Task: estimate the r2SCAN result for Heusler Ni$_2$MnIn(111) surface (half a plane of Mn termination above Ni).
Answer: moment within spheres of topmost atoms (Mn) 4.03 μB and moment within spheres of topmost atoms (Ni) 0.41 μB

Q: What does r2SCAN give for C15 ZrCo$_2$(110) surface [Fd$\bar{3}$m, cubic] (half a plane of Co termination above ZrCo)?
A: The moment within spheres of topmost atoms (Co) is 1.77 μB and the moment within spheres of topmost atoms (Zr) is 0.36 μB.

Q: What does r2SCAN give for Pd$_3$Pt$_2$Ag(101) surface [P4/mmm, tetragonal] (PdPt termination above PdAg)?
A: The moment within spheres of topmost atoms (Pd) is 0.06 μB.

Task: estimate the r2SCAN+rVV10 result for V$_2$S(001) surface [P4/nmm, tetragonal] (S termination above V).
Answer: moment within spheres of topmost atoms (V) 0.67 μB

Q: What does r2SCAN+U give for CaFeO$_2$Cl(10$\bar{1}$) surface [C2/m, monoclinic] (Cl termination above FeO$_2$)?
A: The moment within spheres of topmost atoms (Fe) is 3.66 μB.

Q: What does r2SCAN give for the (110) surface of TiNbFe4 [F-43m] (ending in half a plane of Fe over TiNbFe2)?
A: The moment within spheres of topmost atoms (Fe) is 2.92 μB, the moment within spheres of topmost atoms (Ti) is 1.20 μB and the moment within spheres of topmost atoms (Nb) is 0.88 μB.

Task: estimate the r2SCAN+U result for K$_2$MnV$_2$O$_7$(001) surface [P$\bar{4}$2$_1$m, tetragonal] (2 K termination above 2 O).
Answer: moment within spheres of topmost atoms (Mn) 4.00 μB

Task: estimate the r2SCAN result for the (11-20) surface of Gd3CuSiS7 [P63] (ending in Gd over GdS).
Answer: moment within spheres of topmost atoms (Gd) 6.94 μB

Task: estimate the r2SCAN result for Ag$_6$BiF$_{12}$(010) surface [P$\bar{1}$, triclinic] (half a plane of F termination above Ag, half a plane of F and Ag).
Answer: moment within spheres of topmost atoms (Ag) 0.49 μB

Q: What does r2SCAN give for the (001) surface of NbRu [P4/mmm] (ending in half a plane of Ru over Nb)?
A: The moment within spheres of topmost atoms (Ru) is 0.05 μB.

Q: What does r2SCAN+rVV10 give for GeVTe$_3$(101) surface [P$\bar{1}$, triclinic] (Te termination above Ge)?
A: The moment within spheres of topmost atoms (V) is 1.65 μB.

Q: What does r2SCAN give for Ruddlesden-Popper K$_3$Cu$_2$F$_7$(101) surface (half a plane of F termination above CuF, F and K)?
A: The moment within spheres of topmost atoms (Cu) is 0.70 μB.